DFT results

Task: estimate the PBEsol on HSE06 geometries result for an interstitial W atom in GaAs (charge +1, spin 1/2, about C3v symmetry, nucleus: Ga with 4 As at 2.37 to 2.48 Å and 1 W at 2.74 Å, 2.74 Å from the atom with the most spin).
Answer: atomic spin population (Voronoi partitioning) 0.027 electrons

Task: estimate the transition-state theory on r²SCAN+rVV10 result for the reaction Ge-Ge + HF → Ge-F + H-Ge of one molecule with one Ge-Ge bond in a-GeSe (one typical bond, r = 2.5 Å, attacked Ge with CN_Se = 2 and CN_Ge = 2, leaving Ge with CN_Se = 2 and CN_Ge = 2, leaving-atom angles to the bond 92°/99°/144°) (remark: not checked against measurements; a learned potential made the glass; no tunnelling or back reaction).
Answer: log10 of the pre-exponential factor in s⁻¹ at 25 °C, including the zero-point contribution 13.7, decadic logarithm of the rate coefficient in s⁻¹ for a molecule in the site neighbouring the bond at 400 °C -2.3, log10 of the reaction rate per bond in s⁻¹ at 400 °C, in equilibrium with the gas at 1 bar -5.3, log10 of the pre-exponential factor in s⁻¹ at 400 °C, including the zero-point contribution 12.8, decadic logarithm of the rate coefficient in s⁻¹ for a molecule in the site neighbouring the bond at 900 °C 3.8 and log10 of the reaction rate per bond in s⁻¹ at 900 °C, in equilibrium with the gas at 1 bar -0.5

Task: estimate the HSE06 on r²SCAN geometries result for an O atom (bonded to 3 In; 3.40 Å from the defect) at an O vacancy (charge 0; the missing O was bonded to 4 In; nearest metals In at 1.7 Å, In at 2.0 Å, In at 2.5 Å, In at 2.9 Å and Zn at 3.7 Å) in amorphous In-Ga-Zn oxide (In:Ga:Zn = 10:1:1) (remark: such values missed their lab check; a learned potential made the glass).
Answer: ¹⁷O QCC (C_Q) 4.38 MHz

Q: What does PBEsol on HSE06 geometries give for a B-on-Si substitution next to a Zr-on-Si substitution in α-quartz SiO₂ in P3₂21 (charge 0, spin 1/2, about C1 symmetry, nucleus: O with 1 B at 1.49 Å and 1 Si at 1.64 Å, 2.09 Å from the atom with the most spin)?
A: The ¹⁷O isotropic hyperfine coupling constant is -19.2 MHz, the ¹⁷O dipolar hyperfine coupling T (A∥ = a_iso + 2T) is -61.5 MHz, the ¹⁷O quadrupole coupling constant is 7.44 MHz and the atomic spin population (Voronoi partitioning) is 0.380 electrons.

Task: estimate the HISS result for oxygen vacancy in amorphous In–Ga–Zn–O (In:Ga:Zn = 2:3:1) (EF = E_CBM, μ = ½E(O₂)) (remark: a learned potential made the glass; not checked against measurements).
Answer: σ(E_f,min + Em,LR) over samples, q = +2 0.18 eV

Q: What does r²SCAN molecular dynamics give for one impact of a neutral 25 eV Ar atom on hydroxylated monoclinic HfO2(-111), with 2.3 terminal OH and 2.3 bridging OH per nm², after adding 3.1 HF per nm² (incident along the normal, aimed at a point 0.1 Å from the highest Hf atom, on a line that passes 0.69 Å from F 0.3 Å above the top and 0.10 Å from Hf 1.6 Å below the top, slab at 0 K) (remark: one trajectory, not a mean)?
A: The maximum depth d_max of Ar below the topmost host atom (negative above it) is -0.13 Å, the distance of closest approach between the projectile and any F atom is 1.61 Å, the distance of closest approach between the projectile and any H atom is 2.10 Å, the distance of closest approach between the projectile and any Hf atom is 2.20 Å and the distance of closest approach between the projectile and any O atom is 2.12 Å.

Task: estimate the r²SCAN on HSE06 geometries result for a La-on-Zr substitution next to a Sr-on-Hf substitution in ordered Hf₀.₅Zr₀.₅O₂ in Pc (polar orthorhombic phase, Hf and Zr in alternate (001) planes, charge 0, spin 1/2, about C1 symmetry, nucleus: La with 8 O at 2.20 to 2.91 Å, part of the defect, 4.7 Å from the atom with the most spin) (remark: the defect's images may have set the spin's place; the isotropic part lacks core polarization).
Answer: isotropic part of the ¹³⁹La hyperfine tensor 25.4 MHz and lanthanum-139 axial hyperfine parameter b (with A∥ = a + 2b) 13.7 MHz

Task: estimate the DD-r²SCAN result for a Bi-on-Al substitution in α-Al₂O₃ in R-3c (spin-polarized, total moment 1 μB at charge state +1 and 0 μB at charge state 0).
Answer: mass-weighted atomic displacement between the relaxed +1 and 0 charge states 2.19 amu^½ Å and maximum displacement of any atom between the q = +1 and q = 0 geometries 0.12 Å

Q: What does ωB97M-V/SMD//B3LYP-D4 give for H₃PO₄-induced splitting of Si(OH)₃-OSi(OH)₃ (SiO₂ model cluster) at its Si–O bond under aqueous conditions (1 additional explicit water molecule(s), etchant 1 mol/L, associative pathway) (remark: this method missed its lab check)?
A: The relative free energy of the product complex (PC) at 25 °C, with the sum of the isolated reactants set to zero is 19.8 kJ/mol.

Task: estimate the HSE result for C on Ga's site with added H near the interface of Si3N4 on the polar faces of GaN (depth 5.7 Å in the GaN, Ga-polar (0001) face against Si₃N₄, interface 1) (remark: one site in one model; the passivant doesn't stay bonded at the defect).
Answer: total spin moment in charge state +1 1 μB and highest Hirshfeld atomic spin density, on C, q = +1 0.45 μB

Q: What does HISS give for H interstitial in amorphous In-Si-O (In:Si = 5:1) (averaged across sites) (remark: a learned potential made the glass; not checked against measurements; some of its traps are shallow in r2SCAN, and may ionise in a larger cell)?
A: The ΔE(hydride → OH beside 2 trapped e⁻, q = -1) is -0.60 eV.

Q: What does harmonic transition-state theory on rev-vdW-DF2 give for surface Ni(PF₃)₄ splitting into Ni(PF₃)₃ and PF₃, all adsorbed, on Ni/Si-terminated NiSi(111) precovered with 3.9 I per nm² (slab cell with a surface area of 1.54 nm²) (remark: this method missed its lab check on clean surfaces' barriers; may be too fast, as any rise to the separated fragments isn't counted)?
A: The decadic logarithm of the forward rate coefficient in s⁻¹ at 200 °C is 2.8, the decadic logarithm of the forward rate coefficient in s⁻¹ at 300 °C is 4.8, the decadic logarithm of the forward rate coefficient in s⁻¹ at 400 °C is 6.2 and the log₁₀ of the reaction probability per gas-surface collision at 300 °C, without blocking by the layer is -8.0.

Task: estimate the r²SCAN on HSE06 geometries result for a Cr-on-Ti substitution in anatase TiO₂ in I4₁/amd (charge -1, spin 3/2, about D2d symmetry, nucleus: O with 2 Ti at 1.87 to 1.95 Å and 1 Cr at 1.97 Å, 1.97 Å from the atom with the most spin, mean of 4 alike).
Answer: ¹⁷O quadrupole coupling constant -1.61 MHz and atomic spin population (Voronoi partitioning) 0.021 electrons

Task: estimate the r²SCAN+rVV10 result for an isolated Al adatom on Ru(0001) under 3% biaxial tensile strain.
Answer: nearest-neighbor Ru distance at the saddle point of the minimum-barrier hop 2.39 Å, transition-state height above the clean surface's topmost atom, for the lowest-barrier hop 1.83 Å, QTAIM (Bader) charge at the saddle point of the lowest-barrier hop 1.07 e and unsigned Hirshfeld spin moment of the adatom in the transition state for the easiest hop 0.00 μB

Q: What does r²SCAN+rVV10 on r²SCAN geometries give for an additional potassium atom in the amorphous HfSiO₄ matrix (EF halfway between the valence and conduction band edges) (remark: not checked against measurements; a learned potential made the glass)?
A: The energetically favored charge state is 1 e.

Q: What does PBE0-D3(BJ)//ωB97X-D3(BJ) give for the gas-phase ion-pair formation e⁻ + NbCl4(OtBu) → NbCl4⁻ + OtBu⁺ (rearranged) + e⁻ (remark: not checked against measurements)?
A: The 0 K thermochemical limit for the reaction is 6.70 eV.

Q: What does r²SCAN+rVV10 give for a short-circuited Mo(110)/Hf₀.₅Zr₀.₅O₂(001)/Mo(110) capacitor with a polar Pca2_1 film (8 cation planes thick, ordered alloy, bcc Mo strained to fit the film, abrupt single-domain model, polarization counted from cubic fluorite, with 1/2 O removed and 1/2 N added for each outermost cation at its top interface, polarized toward the top interface) (remark: not checked against measurements)?
A: The Ez in the film (+z along the out-of-plane polarization) is -0.9 MV/cm.

Q: What does r²SCAN give for the substitutional-interstitial Ti-H pair (Ti on the Ir site) in Ir in Fm-3m (108-atom host supercell)?
A: The Ti–H interatomic distance (most energetically favourable geometry identified) is 2.04 Å.

Task: estimate the ωB97M-V/SMD//B3LYP-D4 result for the aqueous oxidation of the Si-Si bond of SiF3-SiF3 (a cluster model of silicon) by peracetic acid (3 extra explicit H2O, [etchant] = 1 M, multistep oxidation pathway) (remark: this method missed its lab check; in ωB97M-V/SMD it lies below a neighboring minimum, so is no barrier from that side).
Answer: TS3 free energy referenced to the free reactants (H transfer, 25 °C) -9.8 kJ/mol

Task: estimate the r²SCAN+rVV10 + harmonic transition-state theory on rescaled rev-vdW-DF2 geometries and vibrations result for inward diffusion of H at the Si-terminated MnP-structured RhSi(011) surface (axes b < a < c, the most weakly bound atom of an adsorbed layer of 10.1 H atoms/nm² (8 per cell), with the others left on the surface, from its most stable site up to 2.15 Å deep to that 2.15 to 4.3 Å deep, no tunneling) (remark: not checked against measurements).
Answer: decadic logarithm of the 200 °C rate coefficient in s⁻¹ 6.9, decadic logarithm of the 300 °C rate coefficient in s⁻¹ 8.0 and decadic logarithm of the 400 °C rate coefficient in s⁻¹ 8.8

Task: estimate the LC-ωPBE-D3(BJ)/SMD//B3LYP-D4 result for the aqueous cleavage of the Si-O bond of SiF3-OAl(OH)3⁻ (a cluster model of a silicate of Al) by water (helped by H3PO4) (1 M etchant, 3 more waters treated explicitly, associative channel) (remark: this method missed its lab check; the change with temperature is unreliable; the vibrations don't confirm a saddle; the metal has fewer neighbors than in many solids, so may react far more easily than its film; the metal may hold too few waters; forms with a further bridge, which can be much lower, were left out).
Answer: log10 of the reaction rate per bond in 1/s from the Eyring equation at 80 °C with 1 M etchant 5.9 and log10 of the reaction rate per bond in 1/s from the Eyring equation at 160 °C with 1 M etchant 4.6

Q: What does harmonic transition-state theory on optB88-vdW//rev-vdW-DF2 give for CH₃CH(CH₃)OH(ads) → CH₃CH(CH₃)O(ads) + H(ads) on acetylacetonate-covered Rh(111) (1.9 ligands/nm²) (1.57 nm² cell, acac: acetylacetonate) (remark: the same calculation in rev-vdW-DF2 missed its lab check on clean surfaces' barriers; the barrier may be too high, as the path starts above the reactants' lowest state; any barrier to entering the layer is left out; may be too fast, as any rise to the separated fragments isn't counted)?
A: The log₁₀ of the reaction probability per gas-surface collision at 300 °C, without blocking by the layer is -2.4.

Task: estimate the rev-vdW-DF2 result for the CH₃CH(CH₃)NCC adsorbate on the Co/Si-terminated CoSi₂(110) facet.
Answer: d(C_ads–Si_surf), shortest 1.87 Å, d(N_ads–Si_surf), shortest 1.79 Å, d(N_ads–Co_surf), shortest 2.12 Å, longest intra-adsorbate C-C bond length 1.53 Å and longest C-N bond length in the adsorbate 1.50 Å

Q: What does r²SCAN+rVV10 give for an adatom of Pt on free-standing monolayer 1T-PtS2 (remark: not checked against measurements)?
A: The E_form (neutral, fcc Pt reference) is 2.56 eV, the formation energy of the neutral defect under Pt-rich conditions is 2.56 eV and the formation energy of the neutral defect under S-rich conditions is 3.66 eV.

Q: What does r²SCAN+rVV10 give for Ca/Ti co-substituted wurtzite AlN with cation-site fractions of 8.33% Ca and 8.33% Ti ((0001) film, +3% biaxial strain, Al₄₀Ca₄Ti₄N₄₈ SQS cell, homogeneous polarization switching via the h-BN-like structure) (remark: not checked against measurements)?
A: The barrier height for polarization switching is 173.3 meV per formula unit, the E_reversed − E_initial (dopants fixed in place) is 15.1 meV per formula unit and the ½ΔP on switching, c-axis component is 111.3 μC/cm2.

Q: What does r²SCAN+rVV10 give for polar orthorhombic (Pca21) Hf0.5Zr0.5O2 with Gd on 12.5% of the cation sites and compensating vacancies on 3.12% of the O sites (clamped to the polar phase's (001) plane at -2% biaxial strain, in its own lowest orientation, one quasi-random Hf14Zr14Gd4O62 cell)?
A: The Q_Bader(Gd), mean is 2.20 e, the Q_Bader(Hf), mean is 2.72 e, the Q_Bader(Zr), mean is 2.68 e and the Q_Bader(O), mean is -1.36 e.

Task: estimate the r²SCAN result for Si on Y's site next to a vacancy of Y in cubic Y2O3 in Ia-3 (in its lowest form at each charge) (remark: not checked against measurements).
Answer: lowest principal value of the elastic dipole tensor for q = -2, EF = E_VBM (positive = expansive) -8.9 eV, second-largest principal value of the elastic dipole tensor Pij at q = -2 with the Fermi level at the valence band edge (positive sign for expansion) -1.4 eV and highest principal component of the elastic dipole tensor, P_max (charge state -2, Fermi level at the valence band maximum, positive for expansion of the host) 0.3 eV

Q: What does transition-state theory on RPBE give for a single Ni adatom on Ni(111) with the in-plane lattice compressed by 3% in both directions (remark: not checked against measurements; only a scale, as the barrier is under 3 kT)?
A: The single-path hopping rate in the most favorable direction at 100 °C is 1.8e+11 s⁻¹, the single-path hopping rate in the most favorable direction at 250 °C is 3.8e+11 s⁻¹ and the single-path hopping rate in the most favorable direction at 400 °C is 5.6e+11 s⁻¹.

Q: What does HISS give for near-interface O vacancy in HfO₂/Si(001) (6.5 Å into the amorphous HfO2 from interface 1, the upper (001) face of Si against HfO2, total charge +2, reaction: H in the O vacancy + H on a nearby anion → the vacancy + H2) (remark: one path at one site in one model; the end was held apart, and is no minimum; the H2 is bound to the site; not checked against measurements)?
A: The reaction energy ΔEr (EFS − EIS) is 1.18 eV.

Task: estimate the ωB97X-D3(BJ) result for the vapor-phase oxidative addition (OA) step CuI + N₂H₄ → Cu(NH₂)₂I (remark: spin-contaminated; the path may end in a higher isomer of the product).
Answer: net atomic charge of Cu in the product from Hirshfeld population analysis 0.47 e

Q: What does harmonic transition-state theory on rev-vdW-DF2 give for the reaction Hf(MeCp)2* + H* → Hf(MeCp)* + MeCpH* on Si-terminated HfSi(210) (axes b < c < a) (MeCpH: 1-methylcyclopentadiene) (remark: this method missed its lab check on barriers; only an estimate, as no saddle converged)?
A: The base-10 logarithm of the per-site reverse rate constant in s⁻¹ at 300 °C and unit coverages is 11.9.

Q: What does rev-vdW-DF2 give for SiH₃CH₃ adsorbed on Si-terminated tetragonal WSi₂(112) precovered with 4.0 N(CH₃)₂ per nm² (slab cell with a surface area of 1.24 nm²)?
A: The d(C–H) in the adsorbate is 1.10 Å, the d(C–Si) in the adsorbate is 1.88 Å and the longest Si-H bond length in the adsorbate is 1.50 Å.